First-principles data

crystal; space group; functional; remark; calculated VBM–CBM gap [eV]
F6FePdRb; F-43m; HSE06; -; 3.88
Rb2CuP; Cmcm; HSE06; -; 1.88
I2KTl; Amm2; HSE06; -; 2.62
MnNi2Sb2V; P-4m2; r2SCAN+rVV10; -; 0.00
BaRa4S5; P6_3/mmc; r2SCAN+rVV10; -; 2.57
O3-NaTiO2; R-3m; HSE06; -; 1.54
BaBeSi; P6_3/mmc; r2SCAN; -; 0.00
AgDySe2; P2_12_12_1; HSE06; 4f levels left out; 1.99